First-principles data

r2SCAN predicts that ZrTi2O6 (space group P1) has an εs of 53.9.

ensemble Monte Carlo (on r2SCAN's valleys corrected by HSE06) gives Sr3(AsO4)2 (space group R-3m) (remark: with imaginary phonons left out) an electron ⟨v⟩ over the first 50 nm travelled at F = 20 kV/cm of 0.06 10⁷ cm/s and an electron drift velocity vd at E = 20 kV/cm of 0.063 10⁷ cm/s.

r2SCAN+rVV10 predicts that MgHgSe2 (space group P-4m2) has a net magnetization of 0.00 Bohr magnetons per atom.

HSE06 predicts that Y2TeS2 (space group Pnma) has a net magnetization of 0.00 Bohr magnetons per atom.

r2SCAN+rVV10 gives Sr2SnSe4 (space group Ama2) a D_calc of 4.81 g/cc, an E_hull (compound itself excluded from the hull) of 13 meV atom⁻¹ and a crystal binding energy relative to isolated atoms of 4.14 eV/atom.

an optimally tuned hybrid (PBE-based) gives CaAl2Si6O16 (space group P1) a calculated band gap indirectness (E_dir − Eg) from the optimally tuned hybrid of 0.01 eV, a tuned short-range Hartree–Fock exchange fraction of 40.8 % and a spread of the WF selected for tuning of 0.82 Å².

HSE06, on the structure from r2SCAN+U gives AlTi2O5 (space group Cmcm) an electronic dielectric constant of 38.80.

r2SCAN predicts that InAlO3 (space group R-3) has a bulk modulus B0 of 210 GPa.

r2SCAN+rVV10 predicts that Ag2MgGeTe4 (space group I-4) has a D_calc of 5.44 g/cc, an E_hull (compound itself excluded from the hull) of 26 meV atom⁻¹ and a crystal binding energy relative to isolated atoms of 3.07 eV/atom.

r2SCAN+U predicts that antipovite (Cu5O2(PO4)2) (temperature: 300) (remark: without scattering by spins) has a maximum directional κL at 300 K from the r2SCAN+U phonon Boltzmann transport equation of 2.07 W m⁻¹ K⁻¹, a directionally averaged isotopically pure lattice thermal conductivity κ_lat at 300 K from the Boltzmann transport equation with r²SCAN+U of 1.53 W m⁻¹ K⁻¹, an a-axis lattice thermal conductivity κ_lat at 300 K (r2SCAN+U, phonon BTE) of 1.75 W m⁻¹ K⁻¹, a lattice thermal conductivity along the b axis at 300 K (BTE, r2SCAN+U) of 1.58 W m⁻¹ K⁻¹ and a lattice thermal conductivity along the c axis at 300 K (BTE, r2SCAN+U) of 1.39 W m⁻¹ K⁻¹.

r2SCAN predicts that a NaSrTa2O6F(031) slab (space group Imma) has a specific surface energy of 1.35 J/m².

r2SCAN predicts that Fe3B4 (space group Immm) has a net magnetization of 0.00 Bohr magnetons per atom.